formula & system & theory & remark & result \\
\hline
amorphous In-Ga-Zn-O (In:Ga:Zn = 1:3:2) & Ga atom (bonded to 4 O; 2.11 Å from the defect) at an O vacancy holding one H (charge +1; as H on metal; the missing O was bonded to 2 Ga and 1 Zn; nearest metals Ga at 1.7 Å, Zn at 1.9 Å, Ga at 2.1 Å, Ga at 2.9 Å and In at 3.5 Å) & LAK on r2SCAN geometries & such values missed their lab check; a learned potential made the glass & quadrupole coupling C_Q of ⁷¹Ga 24.4 MHz \\
gas-phase protolysis Ir(MeCp)(cod) + HCOOH → Ir(HCOO)(cod) + MeCpH & MeCpH: 1-methylcyclopentadiene, cod: 1,5-cyclooctadiene & transition-state theory with Eckart tunneling on ωB97M-V//ωB97X-D3(BJ) & this method missed its lab check on rates; part of the path wasn't followed, so the barrier may be higher & log10 of the rate constant in cm³ molecule⁻¹ s⁻¹ (100 °C, high-pressure limit) -31.3; log10 of the rate constant in cm³ molecule⁻¹ s⁻¹ (200 °C, high-pressure limit) -28.0; log10 of the rate constant in cm³ molecule⁻¹ s⁻¹ (300 °C, high-pressure limit) -25.8; log10 of the rate constant in cm³ molecule⁻¹ s⁻¹ (400 °C, high-pressure limit) -24.2 \\
aqueous conversion of [WO2F(OH)2(H2O)]⁻ (distorted octahedral, singlet) to [WO3F]⁻ (tetrahedral, singlet) & liquid water as the balancing species & r2SCAN-D4/SMD//B3LYP-D4 with no outer waters & not checked against measurements & standard Gibbs energy change at 25 °C 7.2 kJ/mol \\
near-interface O vacancy with 2 N substituting for 2 adjacent O in model 2 of a-SiO2 on a-InGaZnO4 & 3.2 Å from interface 1 on the amorphous InGaZnO4 side & HSE06 hybrid DFT & one site in one model; the defect moves or rebonds away from this site & net spin moment (charge state +3) 1 μB; largest Hirshfeld spin of one atom, on N (charge state +3) 0.51 μB \\
Si3N4 & recoiling N atom, β-Si3N4, site on a C3 axis, CN = 3 (Si), 182-atom cell, T = 0 K, initial velocity ≈3° off [0001], 87° from a PKA→neighbor bond, impact parameter b = 0.1 Å to N at 2.9 Å along the path & r2SCAN molecular dynamics & not checked against measurements & energy stored in the relaxed damage (after a recoil of 17.2 eV) 10.86 eV \\
gaseous MoCl2Br2 & name: dibromodichloromolybdenum & ωB97X-D3(BJ) & - & Hirshfeld charge on the Mo atom 0.55 e; Hirshfeld charge on each Cl atom -0.15 e; Hirshfeld charge on each Br atom -0.12 e; Hirshfeld spin population on the Mo atom 1.54; Hirshfeld spin population on each Cl atom 0.11; Hirshfeld spin population on each Br atom 0.12 \\
gas-phase dissociation Ir(NMe2)3 → Ir(NMe2)2 + NMe2 & - & B2GP-PLYP-D3(BJ)//ωB97X-D3(BJ) & not checked against measurements & bond dissociation energy at 0 K 3.15 eV \\
Mo_Ni in a-Ni50Zr50 & mean of the per-site values & PBEsol on r2SCAN geometries & the same calculation in r2SCAN missed its lab check; a learned potential made the glass; only 1 site gave a value; sites were chosen for an easy hop of the host's atom & activation energy of the vacancy hop relative to Ni's own (barrier difference less binding) 0.14 eV \\